Computed values

InGaTe2, sheet | PBEsol (remark: doubtful) | ionization potential 5.26 eV
Bi4Sb2Te9, sheet | HSE06 | ionization potential 5.42 eV
GeSe, 2D form, biaxially strained in plane by +3% | PW91 | ionization potential 5.00 eV
SnO (tin oxide), 2D form, biaxially strained in plane by +1.2% | WC | ionization potential 5.25 eV
NaNbCl6 (sodium niobium chloride), 2D form, biaxially strained in plane by -3% | PBEsol | ionization potential 7.58 eV
Sn2CO2, 2D form, biaxially strained in plane by +6% | HSE06@PBE | ionization potential 7.75 eV
WSSe, 2D form, biaxially strained in plane by -1.2% | HSE06@PBE (remark: doubtful) | ionization potential 5.92 eV
TlI, sheet, +1% biaxial strain in its plane | PBEsol | ionization potential 5.24 eV
H4MgCdO4, 2D form, biaxially strained in plane by +1% | r²SCAN | ionization potential 4.49 eV
GeSb2SeTe3, 2D form | HSE06@PBE (remark: doubtful) | ionization potential 4.74 eV
BN, 2D form | PW91 | ionization potential 5.86 eV
WMoS2Se2, sheet | PBE | ionization potential 5.47 eV
Zr2As2ClBr, 2D form | HSE06@PBE (remark: doubtful) | ionization potential 5.32 eV
GaTe (gallium telluride), 2D form | PBEsol | ionization potential 5.01 eV
ZrSe2 (zirconium selenide), 2D form | HSE06 | ionization potential 5.99 eV
ordered W0.5Mo0.5Se2, 2D form | PBE | ionization potential 5.23 eV
As2S3, 2D form, in-plane uniaxial ε = +1%, ⊥ shortest lattice translation | HSE06@PBE | ionization potential 6.23 eV
GaS (gallium sulfide), 2D form, in-plane uniaxial ε = +1%, ⊥ shortest lattice translation | HSE06@PBE | ionization potential 6.77 eV
Tl4O3 (thallium oxide), 2D form | LAK | ionization potential 4.67 eV
AuBr (gold bromide), 2D form | r²SCAN | ionization potential 5.56 eV
BiSbS3, sheet, +1.6% biaxial strain in its plane | r²SCAN (remark: doubtful) | ionization potential 6.47 eV
ordered W0.5Mo0.5S2, 2D form | HSE06 (remark: doubtful: the k-points may have missed a band edge, or a crossing of bands) | ionization potential 6.10 eV
Ti3S4Se2, 2D form, using the Zr3S4Se2 cell parameters | PBEsol | ionization potential 5.89 eV
Sb2SeTe2, 2D form, biaxially strained in plane by +1% | revPBE (remark: doubtful) | ionization potential 5.00 eV